Computed values

[rev-vdW-DF2//r2SCAN+rVV10] (100) silicon with a 2×1 dimer reconstruction and every dimer atom singly H-terminated, etch step (*Si)2(*SiH)SiF + HF(g) + H2O(g) → (*Si)2SiF2 + *SiH2 + H2O(g) (HF breaking the Si-Si dimer bond, with H2O as the proton's relay; biaxially strained by +2%), supercell cross-section 1.23 nm² (remark: r2SCAN+rVV10 missed its lab check on barriers; a higher saddle may lie on the way; the saddle covers only part of the step): activation energy from the adsorbed state = 0.98 eV, transition state energy ETS referenced to the free reactants = 0.21 eV, Ea,rev (from adsorbed products) = 1.90 eV
[HSE06 at r2SCAN's lattice] wurtzite GaN (space group P63mc), Mn on Ga's site next to interstitial H, charge +1, Cs symmetry, local vibrational mode: the highest of 4, mainly a stretch of N-H: ω_harm = 3551 1/cm
[transition-state theory on r2SCAN+rVV10] bare Cu(111) slab, HfCl4 adsorbed on a full inhibitor layer of 1-octanethiol (bound by OctSH → C8H17S* + ½ H2; 6.1 per nm²), less one molecule per cell,, A = 1.48 nm², P = 10 Pa (remark: not checked against measurements; with estimated vibrations): log10 of the equilibrium fractional coverage by the intact molecule at 250 °C, ignoring reactions = -8.9
[scalar-relativistic Hartree-Fock] an isolated pair of neutral Fe and Hf atoms, lowest electronic state found, spin-unrestricted (remark: unlike r2SCAN's): number of excess majority-spin electrons at a distance of 1.8 Å = 2
[DFT (r2SCAN)] amorphous indium gallium zinc oxide with an atomic ratio of In:Ga:Zn = 4:2:3, O atom (of a hydroxyl; neighbours Ga at 1.95 Å (which has 3 O), Zn at 2.26 Å (4 O), In at 2.35 Å (5 O); H at 1.022 Å; 1.02 Å from the defect) at interstitial H (charge -1; as a hydroxyl; nearest metals Zn at 2.3 Å, Ga at 2.3 Å, Zn at 2.6 Å, Zn at 2.7 Å and In at 2.7 Å) (remark: not checked against measurements; a learned potential made the glass; metals trap two of the electrons, and in HSE06 such forms are almost never as stable as charge +1; without the cell's charged background, about 0.2 eV higher per unit of positive charge; with the core hole its sign may differ): initial-state O 1s core-level shift (CLS) from the mean O binding energy in the defect-free film = 0.41 eV, initial-state oxygen 1s core-electron binding energy minus that of the same atom without the defect = 0.17 eV
[scalar-relativistic r2SCAN] two-atom system of uncharged K and Nb in free space, lowest-lying state found, measured from the free-atom dissociation limit (remark: not checked against measurements): interaction energy ΔE_int at 0.6 Å = 817.7 eV, interaction energy ΔE_int at 0.7 Å = 503.4 eV, interaction energy ΔE_int at 0.8 Å = 316.7 eV, interaction energy ΔE_int at 0.9 Å = 198.6 eV, interaction energy ΔE_int at 1 Å = 128.5 eV, interaction energy ΔE_int at 1.1 Å = 85.45 eV
[LAK on r2SCAN geometries] amorphous In-Ga-Zn oxide (In:Ga:Zn = 1:1:4), O atom (bonded to 1 Ga and 3 Zn; 3.03 Å from the defect) at interstitial H (charge +1; as a hydroxyl; nearest metals Zn at 2.4 Å, Ga at 2.5 Å, Zn at 2.7 Å, Zn at 2.7 Å and Zn at 2.7 Å) (remark: such values missed their lab check; a learned potential made the glass; includes a lasting rearrangement of the glass): ¹⁷O QCC (C_Q) = -2.38 MHz
[r2SCAN+rVV10] 26-cation-layer free-standing (210) slab of NaCl-type MgO (Fm-3m), unpassivated (remark: the same calculation in HSE06 missed its lab check; the k-mesh can miss a band edge): depth of the bulk valence band maximum below the average of the two surface vacuum levels = 5.63 eV
[r2SCAN+rVV10] clean TiN(100), (dimethylamino)trimethylsilane adsorbed, simulation cell cross-section 1.16 nm²: minimum interatomic distance between N of the adsorbed molecule and Ti of the substrate surface = 2.53 angstrom, maximum fractional increase in the molecule's Si-N bond length upon adsorption = 3 %, Q_Bader(adsorbate) = -0.07 e
[r2SCAN+rVV10] hydroxylated (0001) surface of α-Al2O3 with a bridging OH density of 15.3 nm⁻², surface O atom (bonded to H and 2 Al, and to Si of the adsorbate; donating 2 H bonds to O; 0.1 Å above the adsorbate-free surface's top heavy atom) beside intact adsorbed SiF2, surface coverage 0.73 nm⁻²: O–H bond length = 1.00 angstrom, smallest bond length d(O–Al) = 1.91 angstrom, max. O-Al bond distance = 2.19 angstrom, bond length between surface O and adsorbate Si = 1.85 angstrom, d_min(H···O) as H-bond donor = 1.88 angstrom
[PBE0-D3(BJ)/SMD//B3LYP-D4] Si-O hydrolysis step in acidic wet etching of SiO2 (modeled by the SiF3-OSi(OH)F2 cluster) with aqueous H3O⁺, second alternative to the lowest reaction path found, via an associative mechanism, 3 extra explicit waters, c(etchant) = 1 mol/L (remark: this method missed its lab check; probably too high, as the hydronium must stay beside the bond): largest free energy barrier at 25 °C measured from the reactants or any preceding minimum = 76.1 kJ mol⁻¹
[HSE06 + Boltzmann transport with a constant mean free path] A15 V3Sb (space group Pm-3n), r2SCAN structure (remark: not checked against measurements; this method found a gap on its coarse mesh, which may be false): relative resistivity change in a transverse magnetic field (orbital effect, averaged over three axes, B times mean free path of 100 T nm) = 8.7 %, relative resistivity change in a transverse magnetic field (orbital effect, averaged over three axes, B times mean free path of 1000 T nm) = 160 %, longitudinal orbital MR (three-axis average, field × mean free path = 100 T nm) = 2.6 %, longitudinal orbital MR (three-axis average, field × mean free path = 1000 T nm) = 22 %